Calculated properties

AM05 gives tetragonal SrCuO2 (remark: doubtful: it includes the strain energy of another functional's geometry) a formation energy of -1.79 eV per atom.
PET-OMat-S (machine-learned potential) predicts that Ga2AlAs3 (space group Cmc21) has a formation energy of -0.38 eV per atom.
PET-MAD-S 1.6 (machine-learned potential) predicts that Cu3Au3As2 (space group Fmmm) has a formation energy of 0.44 eV per atom.
HSE predicts that SrAgZn2In (space group Imm2) has a formation energy of -0.24 eV per atom.
r²SCAN gives W4ZnGeC2 (space group P-6m2) a formation energy of 0.17 eV per atom.
TPSS gives BaPdAgIn (space group R3m) a formation energy of -0.41 eV per atom.
TM gives Cs3ClBr2 (space group P-3m1) a formation energy of -2.00 eV per atom.
GGA-PBEsol gives Ni2Ge (space group Pmmn) a formation energy of -0.32 eV per atom. When Ni2Ge (Pnma) is measured, the formation enthalpy is -110.1 kJ/mol.
vdW-DF2 predicts that K2ScSbTe3S (space group Pm) (remark: doubtful: it includes the strain energy of another functional's geometry) has a formation energy of -1.06 eV per atom.
HSE gives CaAg4P2 (space group R-3m) a formation energy of -0.30 eV per atom.
r2SCAN+D4 predicts that BaSrTe2O6 (space group R-3) has a formation energy of -2.02 eV per atom.
PBEsol+SOC gives Rh7Ga (space group Fm-3m) (remark: doubtful: it includes the strain energy of another functional's geometry) a formation energy of -0.16 eV per atom.